Simulation summary

Li2YO6I [R-3], (11-20)-oriented surface, 7.7-Å-thick slab / HSE06 / specific surface energy: 1.53 J/m²
CrCo5, (100)-oriented film, slab thickness ca. 7 Å, Miller indices {110} referred to the underlying cubic lattice / r²SCAN (remark: doubtful) / workfunction: 4.60 eV